Q: What does LAK ΔSCF on r²SCAN geometries give for a Ga atom (neighbours O at 1.81, 1.83 and 1.85 Å; H at 1.64 Å; nearest metal Zn at 2.74 Å; 1.64 Å from the defect) at an O vacancy holding one H (charge -1; as H on metal; the missing O was bonded to 2 Ga and 1 Zn; nearest metals Ga at 1.8 Å, Ga at 1.9 Å, Zn at 2.4 Å, Zn at 3.1 Å and Zn at 3.3 Å) in amorphous InGaZnO4 of low density (5.24 g/cm³) (remark: not checked against measurements; a learned potential made the glass; metals trap two of the electrons, and in HSE06 such forms are almost never as stable as charge +1; without the cell's charged background, about 0.2 eV higher per unit of positive charge)?
A: The core-level Ga 2p binding-energy shift (relative to its element's mean in the defect-free film) is 0.16 eV.

Task: estimate the r²SCAN molecular dynamics result for a primary O recoil in cubic magnesium oxide (MgO) (Fm$\bar{3}$m) (bonded to 6 Mg, 184-atom cell at 0 K, kicked about 3° off [211], 33° from pointing at a bonded neighbour, on a line that passes 1.1 Å from the Mg atom 1.8 Å ahead, one trajectory after a recoil of 74 eV) (remark: the pseudopotentials are a few % off in the closest collision).
Answer: distance of the struck atom from its site (at 314.98 fs) 5.12 Å and distance of the struck atom from its site (at 468.73 fs) 5.13 Å

Task: estimate the PBEsol ΔSCF on r²SCAN geometries result for a H interstitial defect ($\mathrm{H_{i}}$) in zincblende gallium arsenide (charge -1, atom: As with 4 Ga at 2.44 to 2.91 Å, 4.6 Å from the defect) (remark: such values missed their lab check; one k-point can split like atoms by about 0.3 eV).
Answer: core-level As 3d binding-energy shift (relative to the perfect crystal) -0.62 eV

Q: What does TASK give for interstitial H near the interface of SiO2 on Si(110) (1.5 Å into the Si from interface 1, bonded to 2 Si at charge +1, bonded to 1 Si at charge -1) (remark: one site in one model; shallow levels aren't counted; its depth differs with its charge)?
A: The stable charge with the Fermi level at the VBM of Si is 1 e and the stable charge with the Fermi level at the CBM of Si is -1 e.

Task: estimate the r2SCAN meta-GGA result for high-Σ asymmetric grain boundary in fcc Cu (Σ75, 52.2°, planes (3 $\bar{4}$ 0)/(2 $\bar{1}$1 10)) with interstitial F (site ranked 9 of 62 from the most stable by a learned potential, 1.04 solute atoms per nm²).
Answer: shortest F-Cu distance 2.07 Å, Bader charge of the F solute -0.77 e and Voronoi volume of the F solute 11.0 Å³

Task: estimate the HSE06-D3(BJ)//r²SCAN+rVV10 result for MoO2Br2 adsorbed on β-Si$_{3}$N$_{4}$(0001) with mixed OH/NH termination (6.0 and 6.0 groups per nm², respectively) (1.50 nm² cell) (remark: not checked against measurements; the slab has a lower form).
Answer: molecular adsorption energy (negative if bound) -0.91 eV

Q: What does r2SCAN meta-GGA give for phosphorus solute at the Σ3[1$\bar{1}$0](111) symmetrical tilt grain boundary in body-centered cubic molybdenum (substituting for Mo 1.9 Å from the boundary plane, one solute atom per 0.69 nm²) (remark: this method missed its lab check)?
A: The segregation energy from a substitutional site in bulk Mo (negative if bound) is -0.81 eV.

Task: estimate the r²SCAN-D4//ωB97X-D3(BJ) result for the gas-phase dissociative ionization e⁻ + RuCl(CO)4 → Ru(CO)4 + Cl⁺ + 2 e⁻ (remark: not checked against measurements).
Answer: thermochemical threshold energy at 0 K 15.91 eV

Task: estimate the DFT (PBEsol) result for the band of the Ge-Si stretch of Si bonded to three Cl and Ge (mixed with the skeletal bend at Si bonded to three Cl and Ge; symmetric Si-Cl stretch of Cl bonded to Si; one mode per cell) at the reacting site after the step SiCl2(g) + Cl* → SiCl3* (at a surface Ge atom next to Si) on Cl:Si(001)-2×1 (2.4 nm² cell) (remark: the product may have lower forms).
Answer: harmonic wavenumber 312 cm-1

Task: estimate the r²SCAN+rVV10 result for the reaction O-InMe2* + H2O → O-InMe(OH)* + CH4 (co-reactant's ligand exchange; following O-H* + InMe3 → O-InMe2* + CH4; the grafted In is bonded to one O and one OH of the surface) on hydroxylated bixbyite In2O3(111), with 3.4 bridging OH per nm² (1.78 nm² cell).
Answer: H-C distance at the transition state (a bond that the reaction forms) 1.41 Å, In-O distance at the transition state (a bond that the reaction forms) 2.43 Å, O-H distance at the transition state (a bond that the reaction breaks) 1.24 Å, In-C distance at the transition state (a bond that the reaction breaks) 2.43 Å and lower bound on the transition state's imaginary frequency 1204 cm-1

Q: What does r²SCAN+rVV10 give for the etch step (*Ge)3GeBr + HBr(g) → (*Ge)2GeBr2 + *GeH (HBr breaking the Ge-Ge back bond) on Ge(111):Br (1 Br per top Ge) (1.25 nm² cell) (remark: this method missed its lab check on barriers)?
A: The activation barrier (from the adsorbed state) is 3.39 eV, the transition-state energy (relative to the separated reactants) is 3.19 eV, the reverse barrier is 1.22 eV and the overall barrier (largest rise from any state to a later one) is 3.39 eV.

Task: estimate the r²SCAN+rVV10 result for a zero-bias (short-circuit) wurtzite AlN(0001) capacitor with two IrO$_{2}$-terminated SrIrO$_{3}$(001) contacts (8 cation planes thick, cubic perovskite SrIrO3 strained to fit the film, single domain) (remark: the same calculation in HSE06 missed its lab check; an electrode reconstructed; an interface reacted).
Answer: electron barrier (interface that the polarization points away from) 3.43 eV, electron barrier (interface that the polarization points toward) 2.94 eV, hole barrier (interface that the polarization points away from) 1.49 eV and hole barrier (interface that the polarization points toward) 1.98 eV

Q: What does rev-vdW-DF2 give for an adlayer of TaCp on N-terminated ε-TaN(10-11) (1.96 nm² cell) (remark: not checked against measurements)?
A: The mean formation energy per adsorbate (3.6 per nm², against Ta(s), CH4(g) and H2(g)) is 4.03 eV and the mean formation energy per adsorbate (4.1 per nm², against Ta(s), CH4(g) and H2(g)) is 4.19 eV.

Q: What does r²SCAN+rVV10 give for one cadmium atom on an unsupported, defect-free monolayer of 1T-PtSe$_{2}$ (where it lands)?
A: The Bader charge of Cd is 0.37 e, the Hirshfeld moment of Cd is 0.00 μB, the net spin moment is 0 μB and the shortest Cd-Se distance is 2.92 Å.

Q: What does DFT-LDA give for TiO$_{2}$ in the rutile structure with Al on 2 of the Ti sites and 1 O site left vacant in 16 formula units (lowest arrangement found, (110) film at 0% biaxial strain, space group Fmm2, the ideal rutile cell's axes a ≤ b, single domain at 0 K and fixed strain) (remark: the same calculation in r2SCAN+rVV10 missed its lab check; functionals disagree on whether it's polar; for one orientation of the dopants; the cell is polar, so this may be a frozen ferroelectric's response; undoped rutile TiO2 comes out much too soft)?
A: The mean static permittivity is 199, the static permittivity normal to the film is 102, the static permittivity along a is 81.3, the static permittivity along b is 81.3 and the static permittivity along c is 434.

Q: What does PBEsol ΔSCF on r²SCAN geometries give for a Zr atom (bonded to 4 O at 2.18 to 2.74 Å, 1 N at 2.19 Å and 1 Al at 3.12 Å; bonded to the added Al; 2.5 Å into the orthorhombic Hf0.5Zr0.5O2 from the electrode's outer plane that the polarization points towards) at Al on Ti's site (in the electrode's outer plane that the polarization points towards) in a stack of orthorhombic Hf$_{0.5}$Zr$_{0.5}$O$_{2}$ thin film between (111)-oriented TiN electrodes (remark: atoms' shifts narrowly missed their lab check; one small model of the interface; includes a wider rearrangement of the stack; atoms move off their sites; the stack's own moments are left out; without the defect, a final state screened by an electron from the metal, up to 1 eV under the poorly screened one; a final state screened by an electron from the metal, up to 1 eV under the poorly screened one)?
A: The core-level Zr 3d binding-energy shift (relative to the same atom without the defect) is -0.23 eV, the initial-state part of the Zr 3d shift (relative to the same atom without the defect) is -0.28 eV and the final-state (screening) part of the Zr 3d shift (relative to the same atom without the defect) is 0.05 eV.

Task: estimate the rev-vdW-DF2 result for IrH(PF3) adsorbed on Ir(111) (remark: this method missed its lab check; some starts fell apart, so it may be short-lived).
Answer: formation energy (against Ir(s), HF(g), PH3(g) and H2(g)) -2.13 eV

Task: estimate the r2SCAN meta-GGA result for C at the coincidence interface of Cu(111) with bcc Ta(110) (one solute atom per 0.78 nm², matched at 14:10 surface cells, rotated by 10.2°, Ta strained by 3.1% and -2.7%) (remark: not checked against measurements; an idealized interface, with no sites tried inside the Ta; the conductor would break within itself first).
Answer: free-surface segregation energy from an interstitial site in bulk Cu (negative if bound) (solute on the Cu fracture surface) -0.28 eV

Task: estimate the ωB97M-V without VV10//ωB97X-D3(BJ) result for gaseous CdH (name: cadmium monohydride).
Answer: dipole moment 0.76 D

Task: estimate the r²SCAN+rVV10 result for one Ar atom in amorphous Al2SiO5 (at one cell's bottleneck, in a ring of 5 Al and 5 O atoms, centred 1.04 Å from the nearest atom of the undisturbed glass, closest contact Ar to O 2.46 Å, at the transition state) (remark: a learned potential made the glass; bonds of the glass change).
Answer: harmonic wavenumber of the guest with the glass held still (highest mode) 320 cm-1 and harmonic wavenumber of the guest with the glass held still (2nd highest mode) 230 cm-1

Task: estimate the optB86b-vdW result for a parallel bilayer of H-WTe2 on H-MoTe2 sliding from AbA BcB to AbA CaC stacking (sites lettered from the bottom, anions in capitals, strained to a common lattice) (remark: not checked against measurements).
Answer: lattice constant 3.523 Å, change in the electrostatic potential step (vacuum above minus below) 110.9 mV and switchable 2D polarization (half the magnitude of the change in the vertical dipole per area) 0.491 pC/m

Q: What does r²SCAN+rVV10 give for polar o-HfO$_{2}$ with 6.25% of the cations replaced by Ce ((111) film at -2% biaxial strain, one quasi-random Hf30Ce2O64 cell, lowest unconstrained path found for polarization reversal in 32 formula units) (remark: not checked against measurements)?
A: The switching barrier is 33.8 meV per formula unit.

Task: estimate the ωB97M-V//r²SCAN+rVV10 result for the reaction Zn* + F* + SiCl4(g) → ZnCl* + SiFCl3(g) at a top Zn atom (originally bonded to 4 F and 1 O) on fluorinated wurtzite ZnO(10$\bar{1}$0) with 11.9 F/nm² (1.34 nm² cell) (remark: not checked against measurements; the surface is metastable, as it has a lower form).
Answer: reaction energy of the ligand's uptake -1.10 eV

Q: What does r2SCAN meta-GGA give for one F atom replacing one O atom in a-Ga$_{2}$O$_{3}$ (charge -1, as a fluoride ion, with two electrons trapped near it, with F bonded to Ga at 1.90 Å, Ga at 2.27 Å) (remark: a learned potential made the glass)?
A: The highest harmonic wavenumber of the defect's atoms, with the host held is 414 cm-1 and the Bader charge of that F is -0.81 e.

Q: What does scalar-relativistic r²SCAN give for a two-atom system of uncharged V and Lu in free space (lowest electronic state found, spin-unrestricted)?
A: The expectation value of S² (2.2 Å apart) is 12.04.

Task: estimate the B3LYP-D4/C-PCM with no outer waters result for the aqueous species Zn(OH)$_{3}$(H$_{2}$O)⁻ (distorted tetrahedral, singlet).
Answer: highest harmonic wavenumber 3827 cm-1

Task: estimate the HSE06 (partly with r²SCAN force constants) + T-matrix and Boltzmann transport result for a Mo atom occupying a Si lattice site (MoSi) in 4H-silicon carbide (P6$_{3}$mc) (4H polytype, quasi-cubic (k) Si site, charge +2, no free-carrier scattering, 1e20 defects/cm³, averaged over directions) (remark: the same calculation in r2SCAN missed its lab check on dopants that give free carriers; from a small supercell, whose images affect the defect strongly).
Answer: lattice thermal conductivity at 300 K (with only the defect's mass change) 202 W/(m K)

Q: What does PBEsol ΔSCF on r²SCAN+rVV10 geometries give for a surface O atom (bonded to H and Al; accepting an H bond from O, donating an H bond to Cl; level with the adsorbate-free surface's top heavy atom) beside intact adsorbed HfCl4 on AlN(0001), with OH on three in four of the top Al atoms and H2O on the rest (coverage 1.00 per nm²) (remark: its lab check passed, but had no case like this; the slab has an unscreened polarization field; the surface is metastable, as it has a lower form; the slab's own field lowers the top's lines by roughly 0.55 eV against the substrate's; at best metastable, as a reacted form is lower; a bond of the surface opens)?
A: The core-level O 1s binding energy (from the vacuum level of the adsorbate-free surface, calibrated to one measured line) is 536.13 eV.

Task: estimate the rev-vdW-DF2 on r²SCAN+rVV10 geometries result for one HCl molecule in BPSG with an atomic ratio B:P:Si = 3:2:14 (modeled as Si$_{28}$B$_{6}$P$_{4}$O$_{75}$) (at one cell's bottleneck, in a ring of 8 Si, 2 B, 1 P and 11 O atoms, centred 1.31 Å from the nearest atom of the undisturbed glass, closest contact H to O 2.19 Å) (remark: not checked against measurements; the glass is a bond-switching model; for the intact gas, which may also react with the glass).
Answer: barrier to permeation (highest point of the easiest path through the glass, relative to the free gas) 1.36 eV and barrier to diffusion (highest point of the easiest path through the glass, relative to the lowest site) 1.72 eV

Q: What does ωB97M-V//ωB97X-D3(BJ) give for the gas-phase dissociative electron attachment e⁻ + HfHF2 → HfHF⁻ + F (remark: not checked against measurements)?
A: The thermochemical threshold energy at 0 K is 6.30 eV.

Task: estimate the r²SCAN ΔSCF on r²SCAN+rVV10 geometries result for a Hf atom (in Cl3Hf; bonded to 3 Cl, and to P of the surface) of the adsorbed product of the step HfCl4 → HfCl3* + Cl* on clean InP(110) (coverage 0.68 per nm²) (remark: not checked against measurements; the product may have lower forms; less sure for a transition metal in a compound).
Answer: initial-state part of the Hf 4f7/2 shift (relative to Hf bonded to 4 Cl in gaseous HfCl4) 0.11 eV

Q: What does PBE0-D3(BJ)/SMD//B3LYP-D4 give for the B(OH)F-OSi(OH)$_{3}$ + H$_{3}$O⁺ acid hydrolysis reaction in water (B-O cleavage, borosilicate glass cluster model) (3 further explicit waters, etchant at 1 mol/L, an alternative to the lowest path found, associative path) (remark: this method missed its lab check; probably too high, as the hydronium must stay beside the bond)?
A: The Gibbs energy barrier at 25 °C (largest rise from the reactants or any minimum reached first) is 62.1 kJ/mol.